First-principles data

[B2GP-PLYP-D3(BJ)//ωB97X-D3(BJ)] gas-phase electron-impact dissociative ionization e + ReO₂Cl → ReOCl⁺ + O + 2e (remark: not checked against measurements): thermodynamic energy threshold E_thr at 0 K = 16.08 eV
[PBE0-D3(BJ)//ωB97X-D3(BJ)] fragmentation of an isolated CF₃CH₂OCF₂CHF₂ molecule into CHF₂CF₂O⁻ and CF₃CH₂ upon electron attachment, parent molecule: 1,1,2,2-tetrafluoroethyl 2,2,2-trifluoroethyl ether (remark: not checked against measurements): thermodynamic energy threshold E_thr at 0 K = -0.38 eV
[B2GP-PLYP-D3(BJ)//ωB97X-D3(BJ)] gas-phase dissociative ionization e⁻ + InCpMe → InCp + CH3⁺ + 2 e⁻ (remark: not checked against measurements): thermodynamic energy threshold E_thr at 0 K = 9.86 eV
[PBE0-D3(BJ)//ωB97X-D3(BJ)] the gas-phase ion-pair formation e⁻ + InF3(PMe3) → InF2(PMe3)⁺ + F⁻ + e⁻ (remark: not checked against measurements): thermodynamic energy threshold E_thr at 0 K = 8.01 eV